We ran PBEsol on the band of the Si-O stretch of OH bonded to Si (mixed with the motion of the slab's own bonds; the lower in wavenumber of 2 such; one mode per cell) at the reacting site before the step Al-O-H* + Hf(NMe2)4 → Al-O-Hf(NMe2)3* + HNMe2 (earlier: AlMe3 monomer binds at O-H and loses Me as CH4, then H2O replaces the grafted group's Me with OH, releasing CH4 (twice)) on α-cristobalite SiO2(101) with 4.9 single silanols per nm² (1.6 nm² cell) and found that its average length of the stretching bonds is 1.651 Å.